Computed values

hexagonal Ca4PdCuZn2 (space group P-6m2, No. 187) / r²SCAN+D3(BJ) (remark: without LO-TO splitting) / highest-frequency Γ mode without LO–TO splitting: 229 cm-1
Cu7S5SeTe (space group R3m) / PET-OMat-S (machine-learned potential) (remark: without LO-TO splitting) / highest-frequency Γ mode without LO–TO splitting: 324 cm-1
tetragonal Mo2P (dimolybdenum phosphide) (space group I4/mcm, No. 140) / SG4 (remark: without LO-TO splitting) / highest-frequency Γ mode without LO–TO splitting: 405 cm-1
orthorhombic Be5STe4 (space group Imm2, No. 44) / PET-OMat-S+D3(BJ) (machine-learned potential) (remark: without LO-TO splitting) / highest-frequency Γ mode without LO–TO splitting: 569 cm-1